PBEsol gives a single W adatom on the Mo(110) surface whose outermost layer is one-quarter Co (remark: the same calculation in r2SCAN+rVV10 missed its lab check on metal adatoms; the added element's arrangement is assumed) an adatom binding energy relative to the free atom (negative = bound) of -7.786 eV.
harmonic transition-state theory on r2SCAN+rVV10//rev-vdW-DF2 gives the formation of CN* and H* from HCN* on the Mo/N-terminated β-Mo₂N(001) slab (remark: the same calculation in rev-vdW-DF2 missed its lab check on barriers) a log₁₀ of the forward rate constant kf (s⁻¹) at 200 °C of 11.3, a log₁₀ of the forward rate constant kf (s⁻¹) at 300 °C of 11.6, a log₁₀ of the forward rate constant kf (s⁻¹) at 400 °C of 11.8, a log10 kb (s⁻¹ per site, unit coverages) at 300 °C of 8.3 and a log10 of the probability of reaction per surface impingement from the gas at 300 °C of 0.0.